4H-CSi, Ta_Si, 4H, Si(k) site, q = +1, defect concentration 1×10²⁰ cm⁻³, T = 300 K, RTA, free-carrier scattering neglected by r2SCAN + T-matrix and Boltzmann transport (remark: this method missed its lab check on dopants that give free carriers; the defect's scattering is probably a little low) -> phonon frequency (below which 50% of the heat is carried) 5.5 THz, phonon mean free path (below which 50% of the heat is carried) 110 nm